Calculated properties

Formula	Space group	Case	Functional	Remark	Surface energy γ [J/m2]	measured
MnGeO3	C2/c	(001) surface, 7.7 Å film	PBEsol	not the ground state	1.08	-
RhPt2Ga2 (10-11)	P-3m1	t_film = 8.8 Å	LDA	doubtful: it includes the strain energy of another functional's geometry	1.72	-
Zr	Fm-3m	(110) surface, 7.9 Å film	PET-OMAD-S (machine-learned potential)	-	1.74	Zr (α (hcp), P63/mmc): mean surface energy = 1.9 J/m²
TaNbNi2Al4	Cm	(010) surface, 7.5 Å film	r2SCAN+rVV10	-	2.16	-
Pd2Au2Al (001)	I4/mmm	t_film = 9.0 Å	HSE06	doubtful: it includes the strain energy of another functional's geometry	0.91	-
YB	Cmcm	(100) surface, 3.5 Å film	PBEsol	-	1.70	-
Pb4SnSeTe4	I4mm	(110) surface, 6.4 Å film	HSE06	-	0.08	-
Ru5Pt4	I4/mmm	(110) surface, 11.5 Å film	PBEsol	-	2.51	-
In2Sn5 (100)	Immm	t_film = 6.7 Å	PBEsol	doubtful: the cells may differ in a second way, such as a distortion that only some of them made, so their differences needn't come from the stated change	0.35	-
YNbN2 (11-20)	P63/mmc	t_film = 6.3 Å	LDA	doubtful: it includes the strain energy of another functional's geometry	2.87	-
Nb4W3Mo4 (110)	C2/m	t_film = 13.3 Å	PET-OMAD-S (machine-learned potential)	-	3.02	-
lanthanum yttriate (0001)	R-3	t_film = 10.2 Å	MACE-MPA-0 (machine-learned potential)	-	1.00	-